compound & space group & case & theory & E_form [eV atom⁻¹] \\
\hline
CaBa2I6 & P21/c & - & r²SCAN+rVV10 & -2.00 \\
CrCuTeO6 & P42nm & - & DFT (r2SCAN) & -1.34 \\
YGd3O6 & R-3 & - & hybrid DFT (HSE06) & -3.58 \\
CuNaS2 & Pnnm & - & r²SCAN+rVV10 & -0.64 \\
NbPS & Immm & - & DFT (r2SCAN) & -0.96 \\
cubic perovskite SrNbO3 & Pm-3m & - & DFT (r2SCAN) & -3.09 \\
hexagonal Sc3In & P63/mmc & - & DFT (r2SCAN) & -0.38 \\
MnFeAl2 & P4/mmm & no spin & DFT (r2SCAN) & 0.06 \\